Mn₂Hg₅ (P4/mbm), (100) facet, 14.6 Å thick film by DFT-PBEsol → surface energy 0.6 J/m2
Hf₂NiSi₂ (C2/m), (010) facet, 3.8 Å thick film by DFT-PBEsol → surface energy 2.5 J/m2
Rh₂ZnGe (Fm-3m), (110) facet, 6.3 Å thick film by r2SCAN+D3(BJ)-ATM → surface energy 1.5 J/m2
SnNi₂Se₃ (P-3m1), (0001) facet, 10.1 Å thick film by DFT-r2SCAN → surface energy 0.2 J/m2
CaPd₄Ga₂Al (R-3m), (10-10) facet, 6.2 Å thick film by AM05 (remark: doubtful: it includes the strain energy of another functional's geometry) → surface energy 1.5 J/m2
HfCoAl₂ (Cmcm), (001) facet, 6.6 Å thick film by MACE-MPA-0 (machine-learned potential) → surface energy 2.0 J/m2
Pd3AsSe (C2/m), (001) surface, 6.4 Å film by HSE03 (remark: doubtful: it includes the strain energy of another functional's geometry) → surface energy 0.3 J/m2
potassium hexachloroniobate(IV) (P-3m1), (0001) facet, 11.3 Å thick film by MACE-MPA-0 (machine-learned potential) → surface energy 0.0 J/m2